DFT results

O2 Sr1 [No. 139] by DD-r²SCANH with spin-orbit coupling => DD-r²SCANH direct–fundamental gap difference Eg,dir − Eg 0.00 eV